Crystal & Case & Functional & Remark & Initial-state O 1s core-level shift (CLS) from the mean O binding energy in the defect-free film [eV] & O 1s binding energy shift without final-state effects, relative to the same atom in the absence of the defect [eV] \\
\hline
In-Ga-Zn oxide (amorphous, 2:1:2 metal atomic ratio) & O atom (bonded to 1 In, 1 Ga and 1 Zn; to 2 In, 1 Ga and 1 Zn without the defect; 3.06 Å from the defect) at an O vacancy (charge +2; the missing O was bonded to 2 In, 1 Ga and 1 Zn; nearest metals Zn at 2.0 Å, Ga at 2.4 Å, In at 2.4 Å, In at 2.4 Å and Zn at 3.2 Å) & DFT (r2SCAN) & not checked against measurements; a learned potential made the glass; includes a lasting rearrangement of the glass; without the cell's charged background, about 0.2 eV higher per unit of positive charge; with the core hole its sign may differ & 0.51 & 0.02 \\
low-density non-crystalline InGaZnO4 (mass density 5.53 g/cm³) & O atom (bonded to 3 In and 1 Zn; 3.05 Å from the defect) at interstitial H (charge +1; as a hydroxyl; nearest metals In at 2.6 Å, In at 2.7 Å, Zn at 2.8 Å, Zn at 3.0 Å and In at 3.1 Å) & DFT (r2SCAN) & not checked against measurements; a learned potential made the glass; without the cell's charged background, about 0.2 eV higher per unit of positive charge; with the core hole its sign may differ & -0.06 & -0.15 \\